Simulation summary

Within r²SCAN+rVV10, a Pca2_1 HfO2 (111) slab in vacuum (4 cation layers) (polar axis c, with 4 H2O taken up on each face and 1 × (H⁺ taken off on the positive face and H⁺ added on the negative face) per 45 Å² cell) (remark: not checked against measurements) is found to have a mean Bader charge of the cations in cation layer 1 from the face the polarization points toward of 2.66 e, a mean Bader charge of the cations in cation layer 2 from the face the polarization points toward of 2.66 e, a mean Bader charge of the cations in cation layer 3 from the face the polarization points toward of 2.66 e and a mean Bader charge of the cations in cation layer 4 from the face the polarization points toward of 2.66 e.

Within r²SCAN+rVV10, a Pca2_1 ZrO2 (110) slab in vacuum (6 cation layers) (polar axis c, bare) (remark: not checked against measurements) is found to have an average cation Bader charge in cation layer 1 from the surface (averaged over both surfaces) of 2.59 e, an average cation Bader charge in cation layer 2 from the surface (averaged over both surfaces) of 2.67 e and an average cation Bader charge in cation layer 3 from the surface (averaged over both surfaces) of 2.68 e.